We ran r²SCAN on NdOs2Si2 (space group #139) and found that its density of states at the Fermi level with spin-orbit coupling is 0.48 per eV per atom.
When La2Ir3AuGa4 (space group #115) is calculated with r²SCAN, the density of states at the Fermi level with spin-orbit coupling is 0.67 per eV per atom.
We ran r²SCAN on HfMoIr6 (space group #123) and found that its density of states at the Fermi level with spin-orbit coupling is 0.33 per eV per atom.
When Sc5Al2Bi2 (space group #64) is calculated with r²SCAN, the density of states at the Fermi level with spin-orbit coupling is 0.57 per eV per atom.
When CaSc2Au4In (space group #166) is calculated with r²SCAN, the density of states at the Fermi level with spin-orbit coupling is 0.31 per eV per atom.
When Pd8Pt3Au (space group #2) is calculated with r²SCAN, the density of states at the Fermi level with spin-orbit coupling is 1.56 per eV per atom.
We ran r2SCAN+rVV10 on CuInZrTeSe2 (space group #63) and found that its density of states at the Fermi level with spin-orbit coupling is 0.05 per eV per atom.
When Hf2FeCo2 (space group Immm) is calculated with r²SCAN, the density of states at the Fermi level with spin-orbit coupling is 0.79 per eV per atom and the cohesive energy with SOC is 5.42 eV/atom.